the sublimation Cu4(hmds)4(s) → Cu4(hmds)4(g), molecular crystal, space group P2/c, 2 formula units per primitive cell | PBE0-D4//rev-vdW-DF2 (remark: the same calculation in rev-vdW-DF2 missed its lab check on differences between like compounds) | static energy of sublimation ΔE<sub>sub</sub>, phonons and molecular vibrations excluded: 158.1 kJ mol⁻¹ | ΔH<sub>sub</sub>(298 K) estimated as ΔE<sub>static</sub> − 2RT: 153.2 kJ mol⁻¹ | D4 dispersion contribution to the static sublimation energy: 194.2 kJ mol⁻¹
sublimation Al2(C4H10NO)2(Me)4(s) → Al2(C4H10NO)2(Me)4(g) (C4H10NO has SMILES CNCCC[O-]), molecular crystal, SG P21/c, 2 f.u./primitive cell | PBE0-D4//rev-vdW-DF2 (remark: the same calculation in rev-vdW-DF2 missed its lab check on differences between like compounds) | static energy of sublimation ΔE<sub>sub</sub>, phonons and molecular vibrations excluded: 119.3 kJ mol⁻¹ | ΔH<sub>subl</sub> at T = 298 K: 113.7 kJ mol⁻¹ | D4 dispersion contribution to the static sublimation energy: 110.8 kJ mol⁻¹
solid Ru(C5H4Me)(CO)2Cl, molecular crystal, SG P21/c, 4 f.u./primitive cell | r2SCAN-D4//rev-vdW-DF2 (remark: the same calculation in rev-vdW-DF2 missed its lab check on differences between like compounds) | static energy of sublimation ΔE<sub>sub</sub>, phonons and molecular vibrations excluded: 96.8 kJ mol⁻¹ | ΔH<sub>subl</sub> at T = 298 K: 91.6 kJ mol⁻¹ | D4 dispersion contribution to the static sublimation energy: 44.4 kJ mol⁻¹
solid Rh(C6H8)(C5H4Me) (C6H8 has SMILES C1=CCCC=C1), molecular solid in P21/c, primitive cell of 4 formula units, assumed to pack like the corresponding iridium compound | r2SCAN-D4//rev-vdW-DF2 (remark: the same calculation in rev-vdW-DF2 missed its lab check on differences between like compounds) | static energy of sublimation ΔE<sub>sub</sub>, phonons and molecular vibrations excluded: 94.2 kJ mol⁻¹ | ΔH<sub>sub</sub>(298 K) estimated as ΔE<sub>static</sub> − 2RT: 89.3 kJ mol⁻¹ | D4 dispersion contribution to the static sublimation energy: 60.9 kJ mol⁻¹
bulk solid Re(CO)<sub>5</sub>Br, molecular solid, orthorhombic Pnma, 4 formula units per unit cell | r2SCAN+rVV10//rev-vdW-DF2 (remark: the same calculation in rev-vdW-DF2 missed its lab check on differences between like compounds) | static energy of sublimation ΔE<sub>sub</sub>, phonons and molecular vibrations excluded: 100.6 kJ mol⁻¹ | ΔH<sub>subl</sub> at T = 298 K: 95.9 kJ mol⁻¹
solid Nb(C8H5F3NO)(OiPr)4 (C8H5F3NO has SMILES [O-]C(=Cc1ccccn1)C(F)(F)F), molecular crystal, SG P21/c, 4 f.u./primitive cell | r2SCAN-D4//rev-vdW-DF2 (remark: the same calculation in rev-vdW-DF2 missed its lab check on differences between like compounds) | static energy of sublimation ΔE<sub>sub</sub>, phonons and molecular vibrations excluded: 124.0 kJ mol⁻¹ | ΔH<sub>sub</sub>(298 K) estimated as ΔE<sub>static</sub> − 2RT: 119.0 kJ mol⁻¹ | D4 dispersion contribution to the static sublimation energy: 82.4 kJ mol⁻¹
solid Ir(C15H27Si)(C6H10) (C15H27Si has SMILES Cc1c(C)c([Si](C)(C)C(C)(C)C)[c-](C)c1C, C6H10 has SMILES C=C(C)C(=C)C), molecular crystal, space group P-1, 2 formula units per primitive cell, hypothetical packing copied from the Rh analogue | r2SCAN+rVV10//rev-vdW-DF2 (remark: the same calculation in rev-vdW-DF2 missed its lab check on differences between like compounds) | static energy of sublimation ΔE<sub>sub</sub>, phonons and molecular vibrations excluded: 132.1 kJ mol⁻¹ | ΔH<sub>sub</sub>(298 K) estimated as ΔE<sub>static</sub> − 2RT: 127.1 kJ mol⁻¹
sublimation 1/2 Zr2(NMe2)8(s) → ZrC8H24N4(g), molecular solid in C2/c, primitive cell of 2 formula units, assumed to pack like the corresponding hafnium compound | r2SCAN+rVV10//rev-vdW-DF2 (remark: the same calculation in rev-vdW-DF2 missed its lab check on differences between like compounds) | static energy of sublimation ΔE<sub>sub</sub>, phonons and molecular vibrations excluded: 121.4 kJ mol⁻¹ | ΔH<sub>subl</sub> at T = 298 K: 115.2 kJ mol⁻¹
the sublimation 1/2 Ga2(OSiMe3)2Cl4(s) → GaC3Cl2H9OSi(g), molecular crystal, space group P21/c, 2 formula units per primitive cell, hypothetical packing copied from the Al analogue | PBE0-D4//rev-vdW-DF2 (remark: the same calculation in rev-vdW-DF2 missed its lab check on differences between like compounds) | static energy of sublimation ΔE<sub>sub</sub>, phonons and molecular vibrations excluded: 175.1 kJ mol⁻¹ | ΔH<sub>subl</sub> at T = 298 K: 169.8 kJ mol⁻¹
sublimation Ti2(C6H15NSi)2(NMe2)4(s) → Ti2(C6H15NSi)2(NMe2)4(g) (C6H15NSi has SMILES CC[Si]([N-2])(CC)CC), molecular crystal, SG P21/c, 2 f.u./primitive cell | PBE0-D4//rev-vdW-DF2 (remark: the same calculation in rev-vdW-DF2 missed its lab check on differences between like compounds) | static energy of sublimation ΔE<sub>sub</sub>, phonons and molecular vibrations excluded: 121.1 kJ mol⁻¹ | ΔH<sub>subl</sub> at T = 298 K: 119.4 kJ mol⁻¹ | D4 dispersion contribution to the static sublimation energy: 139.7 kJ mol⁻¹
sublimation Ga2(C7H8NO)2(Me)4(s) → Ga2(C7H8NO)2(Me)4(g) (C7H8NO has SMILES CC([O-])c1ccccn1), molecular crystal, SG P2/c, 2 f.u./primitive cell | r2SCAN-D4//rev-vdW-DF2 (remark: the same calculation in rev-vdW-DF2 missed its lab check on differences between like compounds) | static energy of sublimation ΔE<sub>sub</sub>, phonons and molecular vibrations excluded: 146.4 kJ mol⁻¹ | ΔH<sub>sub</sub>(298 K) estimated as ΔE<sub>static</sub> − 2RT: 141.5 kJ mol⁻¹ | D4 dispersion contribution to the static sublimation energy: 95.0 kJ mol⁻¹
solid Fe(C8H14NO)2 (C8H14NO has SMILES CC([O-])=CC(C)=NC(C)C), molecular crystal, space group Iba2, 4 formula units per primitive cell | r2SCAN-D4//rev-vdW-DF2 (remark: the same calculation in rev-vdW-DF2 missed its lab check on differences between like compounds) | static energy of sublimation ΔE<sub>sub</sub>, phonons and molecular vibrations excluded: 129.2 kJ mol⁻¹ | ΔH<sub>sub</sub>(298 K) estimated as ΔE<sub>static</sub> − 2RT: 124.3 kJ mol⁻¹ | D4 dispersion contribution to the static sublimation energy: 79.5 kJ mol⁻¹
Mo<sub>2</sub>Cl<sub>10</sub> sublimation to MoCl<sub>5</sub> vapor (per 1/2 mol of Mo<sub>2</sub>Cl<sub>10</sub>), molecular crystal, SG C2/m, 3 f.u./primitive cell | r2SCAN+rVV10//rev-vdW-DF2 (remark: the same calculation in rev-vdW-DF2 missed its lab check on differences between like compounds; the crystal's electronic state is unsure) | static energy of sublimation ΔE<sub>sub</sub>, phonons and molecular vibrations excluded: 97.8 kJ mol⁻¹ | ΔH<sub>subl</sub> at T = 298 K: 93.0 kJ mol⁻¹
the sublimation Zn2(C9H18NS2)4(s) → Zn2(C9H18NS2)4(g) (C9H18NS2 has SMILES CCCCN(CCCC)C(=S)[S-]), molecular crystal, space group P21/c, 4 formula units per primitive cell, an ordered model of a disordered crystal | PBE0-D4//rev-vdW-DF2 (remark: the same calculation in rev-vdW-DF2 missed its lab check on differences between like compounds) | static energy of sublimation ΔE<sub>sub</sub>, phonons and molecular vibrations excluded: 277.4 kJ mol⁻¹ | ΔH<sub>sub</sub>(298 K) estimated as ΔE<sub>static</sub> − 2RT: 272.5 kJ mol⁻¹ | D4 dispersion contribution to the static sublimation energy: 282.8 kJ mol⁻¹
solid Ru(C9H12)(C10H8) (C9H12 has SMILES C1=CC2CC=CC(C1)C2, C10H8 has SMILES c1ccc2ccccc2c1), molecular crystal, space group P-1, 2 formula units per primitive cell | rev-vdW-DF2 (remark: this method missed its lab check on differences between like compounds; this functional's sublimation energies depend on the pseudopotentials) | static energy of sublimation ΔE<sub>sub</sub>, phonons and molecular vibrations excluded: 122.2 kJ mol⁻¹ | ΔH<sub>subl</sub> at T = 298 K: 117.4 kJ mol⁻¹ | E(unrelaxed isolated molecule) − E(crystal per molecule): 123.8 kJ mol⁻¹ | monomer relaxation energy E(optimized) − E(crystal geometry): -1.6 kJ mol⁻¹
solid Ti(C13H28N3)(C5H5)2 (C13H28N3 has SMILES CC(C)N=C([N-]C(C)C)N(C(C)C)C(C)C), molecular crystal, SG P21/c, 4 f.u./primitive cell | rev-vdW-DF2 (remark: this method missed its lab check on differences between like compounds; this functional's sublimation energies depend on the pseudopotentials) | static energy of sublimation ΔE<sub>sub</sub>, phonons and molecular vibrations excluded: 144.5 kJ mol⁻¹ | ΔH<sub>sub</sub>(298 K) estimated as ΔE<sub>static</sub> − 2RT: 139.6 kJ mol⁻¹ | E(unrelaxed isolated molecule) − E(crystal per molecule): 148.6 kJ mol⁻¹ | monomer relaxation energy E(optimized) − E(crystal geometry): -4.1 kJ mol⁻¹